Simulation summary

gaseous Hf(MeCp)2Me, name: methylbis(methylcyclopentadienyl)hafnium
functional: ωB97M-V//ωB97X-D3(BJ)
Hf 5d share of the extra electron's orbital in the relaxed anion: 56 %
C 2p share of the extra electron's orbital in the relaxed anion: 27 %
Hf 6s share of the extra electron's orbital in the relaxed anion: 12 %
root-mean-square radius of the extra electron's orbital in the relaxed anion: 2.2 Å

gas-phase reaction WO2Br2 → WO2Br + Br
functional: optB88-vdW//PBE0-D3(BJ)
remark: not checked against measurements
reaction enthalpy at 298 K: 389.7 kJ/mol

(0001) surface of β-Si₃N₄ with NH₂ and NH coverages of 6.0 and 6.0 nm⁻², B atom (in BClH2N; bonded to N and Cl, and to N of the surface) of the adsorbed product of the step N-BCl2* + NH3 → N-BCl(NH2)* + HCl (earlier: BCl3 binds at N-H and loses Cl as HCl), at a coverage of 0.67/nm²
functional: r2SCAN on r2SCAN+rVV10 geometries
remark: the product may have lower forms
Bader charge of B (ground state): 2.19 e
Bader charge of B (with the core hole, counting its charge): 1.29 e
adsorbate's gain of Bader electrons with the core hole (which overstates the charge transfer): 0.72

initially clean Si(100)-p(2×2) (asymmetric dimers) with 16.9 F/nm² added, recoil ejection of SiF3 from the surface, 1.18 nm² cell, 0 K, one simulation of a 4.183 eV kick along the outward normal to the whole SiF₃ unit, which is anchored by 1 Si-Si bond and whose Si sits 0.67 Å below the top atom
functional: r2SCAN molecular dynamics
greatest force pulling the SiF3 back: 2.34 eV/Å
rise of the SiF3 at the greatest force: 0.84 Å
angle of its flight from the normal (as the SiF3 comes clear): 8 degrees
kinetic energy of its lateral motion (as the SiF3 comes clear): 0.01 eV
kinetic energy of its rotation and vibration (as the SiF3 comes clear): 0.02 eV
kinetic energy of the slab (as the SiF3 comes clear): 0.61 eV

gas-phase dissociative electron attachment e⁻ + SnMe(SiH3) → SnMe + SiH3⁻
functional: CCSD(T)//ωB97X-D3(BJ)
remark: not checked against measurements
thermochemical threshold energy at 0 K: 0.80 eV

clean NiSi(010) (Pnma setting, b the shortest axis), surface Ni atom (bonded to 5 Si, and to Cl of the adsorbate; level with the adsorbate-free surface's top heavy atom) beside intact adsorbed MoCl5, at a coverage of 0.89/nm²
functional: r2SCAN on r2SCAN+rVV10 geometries
remark: the thin slab distorts; the surface is metastable, as it has a lower form; partly dissociated, with a bond stretched by over 18%; at best metastable, as a reacted form is lower
Bader charge of Ni (ground state): -0.14 e
Bader charge of Ni (with the core hole, counting its charge): 0.16 e

Mo(110) (clean surface), tetrakis(tert-butoxo)hafnium adsorbed, 10 Pa gas pressure, 1.54 nm² cell
functional: transition-state theory on r2SCAN+rVV10
log10 of the equilibrium fractional coverage by the intact molecule, ignoring reactions (250 °C): 0.0

a-InGaZnO (In:Ga:Zn = 5:1:3), O atom (bonded to 4 In; to 3 In without the defect; 3.86 Å from the defect) at an O vacancy holding two H (charge +2; as one H on metal and a hydroxyl; the missing O was bonded to 2 In and 1 Zn; nearest metals In at 2.0 Å, In at 2.1 Å, Zn at 2.3 Å, In at 3.2 Å and Zn at 3.3 Å)
functional: HSE06 on r2SCAN geometries
remark: such values missed their lab check; a learned potential made the glass
quadrupole coupling C_Q of ¹⁷O: 2.19 MHz

vacancy-compensated Zn-doped Pca2₁ Hf₀.₅Zr₀.₅O₂, Zn on 3.12% of cation sites and vacancies on 1.56% of O sites, unstressed, a single quasi-random Zr₁₆Hf₁₅ZnO₆₃ supercell, uniform P reversal in which polar and spacer layers trade places
functional: r2SCAN
remark: not checked against measurements
energy of the reversed state relative to the start, with the dopants left in place: 16.8 meV per formula unit
spontaneous polarization (half the charge switched along c): 48.2 μC/cm²

bulk HfF4 [C2/c], etch reaction HfF4(s) + 3 CH3OH(g) → HfF(OCH3)3(g) + 3 HF(g)
functional: RPBE//r2SCAN+rVV10
remark: only r2SCAN+rVV10 has a lab check's verdict
overall reaction energy per atom removed: 1.96 eV

gas-phase reaction AlH2(OEt) → AlH2 + OEt
functional: ωB97M(2)//PBE0-D3(BJ)
remark: not checked against measurements
bond dissociation enthalpy at 298 K: 486.0 kJ/mol

InAs (F-43m) with Se on 3.12% of the As sites (5.6×10²⁰ cm⁻³), periodic array of neutral dopants, at the undoped r2SCAN+rVV10 lattice, no spin-orbit coupling
functional: HSE06 on r2SCAN geometries
remark: this method missed its lab check
theoretical change in the band gap (undoped host with as many electrons in jellium): -0.036 eV

the reaction Ir(MeCp)(chd)* + O* → Ir(cyclo[CH2CHCHCHCHCH])(MeCp)* + OH* on Ir(111) precovered with 7.4 O per nm², 1.61 nm² cell, chd: 1,3-cyclohexadiene
functional: r2SCAN+rVV10//rev-vdW-DF2
remark: the same calculation in rev-vdW-DF2 missed its lab check on clean surfaces' barriers; the barrier may be too high, as the path starts above the reactants' lowest state; the clean surface's cell may differ in width
energy of the transition state less that on the clean surface, both relative to the gas: 0.48 eV

an O vacancy near the interface of Si4O5N2 on Si(001), 0.3 Å into the amorphous Si4O5N2 from interface 1, at a site bonded to 2 Si
functional: HSE06
remark: one site in one model
net spin moment (charge state 0): 0.00 μB
shortest distance across the vacancy, Si-Si (charge state 0): 2.52 Å

O-segregated Mo(110)/TiN(001) coincidence interface, 1 solute per 0.84 nm², 12:10 surface unit cell match, twist angle 26.2°, TiN strain -1.9% and -4.1%
functional: RPBE
remark: the same calculation in r2SCAN missed its lab check; an idealized interface, with no sites tried inside the TiN; the fracture surfaces are metastable
Rice-Wang change in the work of separation per solute atom (negative if embrittling) (solute on the TiN fracture surface): -0.83 eV

isolated neutral N–Mo atom pair, lowest unrestricted SCF solution located
functional: scalar-relativistic ωB97M-V
remark: unlike r2SCAN's
net number of unpaired spins (0.9 Å apart): 1

H₂* → 2 H* on Ru(101̄5)
functional: RPBE//rev-vdW-DF2
remark: not checked against measurements
reaction energy (each species adsorbed separately): -0.64 eV

amorphous Ta₂O₅ with 4.7 OH per 100 Å² of surface, reaction O-H* + Ru(chd)(CO)3 → O-Ru(CO)3(chd·H)* (Ru(chd)(CO)3 = tricarbonyl(1,3-cyclohexadiene)ruthenium), slab cell with a surface area of 1.27 nm²
functional: rev-vdW-DF2//r2SCAN+rVV10
remark: not checked against measurements; one patch of a glass that a learned potential made; other bonds change too; the slab has a lower form
reaction energy (from the separated reactants to the adsorbed products): -0.50 eV

a-InZnO (In:Zn = 1:5), O atom (bonded to 1 In and 3 Zn at 1.94 to 2.42 Å), non-defective cell, melt-quench realization 1
functional: r2SCAN
remark: such values missed their lab check; a learned potential made the glass
quadrupole coupling C_Q of ¹⁷O: 3.95 MHz
field-gradient asymmetry η: 0.55

the reaction CH2C(O)N* → CH2* + NCO* on Cu(111)
functional: harmonic transition-state theory on RPBE//rev-vdW-DF2
log10 of the forward rate constant in s⁻¹ (200 °C): 8.3
log10 of the forward rate constant in s⁻¹ (300 °C): 9.3
log10 of the forward rate constant in s⁻¹ (400 °C): 10.0
log10 of the backward rate constant in s⁻¹ (300 °C, per site at unit coverages): 2.1

Hf₀.₅Zr₀.₅O₂ in the polar orthorhombic Pca2_1 phase, Hf₁₆Zr₁₆O₆₄ SQS (one configuration), (111) film strained biaxially by +1%, collective polarization reversal, anions crossing the cation planes, Pbcm-mediated
functional: LDA
remark: the same calculation in r2SCAN+rVV10 missed its lab check; real films switch at far lower fields
intrinsic coercive field from the path's steepest slope (forward): 17.0 MV/cm
intrinsic coercive field from the path's steepest slope (backward): 17.2 MV/cm

Cl⁻ production by DEA to gas-phase WCl₅(OH₂) with WCl₄(OH₂) as the neutral fragment
functional: r2SCAN-D4//ωB97X-D3(BJ)
remark: not checked against measurements
thermochemical threshold energy at 0 K: -0.68 eV

α-germanium monoselenide, interstitial carbon atom
functional: DD-RSH-CAM
distance from the C atom to its nearest neighbour, Se (charge +2): 1.94 Å
distance from the C atom to its nearest neighbour, Se (charge +1): 1.94 Å
distance from the C atom to its nearest neighbour, Se (charge 0): 1.93 Å
distance from the C atom to its nearest neighbour, Se (charge -2): 1.92 Å

O vacancy with added S near the amorphous HfO₂/amorphous InGaZnO₄ interface, 0.8 Å into the a-InGaZnO₄ from interface 1
functional: r2SCAN
remark: one site in one model; one charge is only metastable; the glass itself may hold the carrier; the passivant doesn't stay bonded at the defect; includes a wider rearrangement of the stack; the same calculation in HSE06 missed its lab check
transition level above valence band of amorphous InGaZnO4 (+4/+3): 2.06 eV